* Sr2VN3 in C2/c, W atom occupying a vanadium lattice site (W(V)), in the growth environment that most promotes this defect: r2SCAN with HSE06 band edges (remark: further charges may be stable) formation energy with Fermi level in mid gap -0.63 eV
* V5Mn4Ir in P4/mmm, 193Ir Mössbauer spectrum: r2SCAN quadrupole splitting (Ir) -0.34 mm/s, field gradient Vzz (Ir) -2.19 ×10²¹ V/m², field gradient's asymmetry (Ir) 0.00
* SbO2F in Cc: r2SCAN rms displacement along one axis at 298 K (Sb) 0.059 Å, rms displacement along one axis at 298 K (O) 0.085 Å, rms displacement along one axis at 298 K (F) 0.090 Å
* CaIr2Ga3 in Cmcm, 193Ir Mössbauer spectrum: r2SCAN quadrupole splitting (Ir) -3.19 mm/s, field gradient Vzz (Ir) -20.2 ×10²¹ V/m², field gradient's asymmetry (Ir) 0.37
* C20H15AuN2Sn in C2/c: r2SCAN+rVV10 quadrupole coupling size (Au) 1218 MHz, highest NQR line (Au) 611 MHz
* post-perovskite CaIrO3: r2SCAN quadrupole coupling size (Ir) 118 MHz, highest NQR line (Ir) 64.5 MHz
* Sr6IrSb2 in P-62m: r2SCAN+rVV10 field gradient Vzz (Ir) -0.84 ×10²¹ V/m², field gradient's asymmetry (Ir) 0.00, quadrupole coupling size (Ir) 16.5 MHz, highest NQR line (Ir) 8.26 MHz
* C4H4Li2O6 in C2221, at 300 K: r2SCAN+rVV10 median speed (heat carriers along the best direction) 2.0 km/s